## HfFe5 in F-43m, +1% biaxial strain in the (001) plane
DFT (PBEsol) results
E(ε) − E(0): 1.986 meV per atom
average in-plane normal stress (+ tensile, − compressive): 2.733 GPa

## Hf₃Rh₂PdAl₃ in P6̄2m, (0001) in-plane biaxial strain of -2%
DFT (r2SCAN) results
remark: doubtful
E(ε) − E(0): 5.881 meV per atom

## lithium hexafluorostannate in P321, (101̄0) in-plane biaxial strain of +1%
DFT (PBEsol) results
E(ε) − E(0): 0.457 meV per atom
average in-plane normal stress (+ tensile, − compressive): 0.622 GPa

## C₂H₂N₄O₁₂ in P2₁/c, +2.4% equibiaxial strain in (010), other strain components zero
rVV10 results
E(ε) − E(0): 1.049 meV per atom
average in-plane normal stress (+ tensile, − compressive): 0.574 GPa